compound & space group & system & theory & remark & result \\
\hline
BaSrHfZrO$_{6}$ & P2/m & - & DFT (r2SCAN) & doubtful: the cell and its end members may not have kept one structure & ΔE$_{mix}$ vs. Cmmm BaSrZr$_{2}$O$_{6}$ and Cmmm BaSrHf$_{2}$O$_{6}$ 0.309 meV atom⁻¹ \\
Al$_{2}$BN$_{3}$ & Cmc2$_{1}$ & (100) slab, t$_{film}$ = 8.9 Å & PBE0@PBE & - & E$_{vac}$ − E$_{CBM}$ 1.5 eV \\
TiNi2Al3 & P-3m1 & (10-10) surface, 4.8 Å film & MEAM (force field) & - & surface energy γ 1.4 J m⁻² \\
Sn2S3Se & P1 & - & DFT (PBEsol) & - & total (electronic + ionic) dielectric constant 11 \\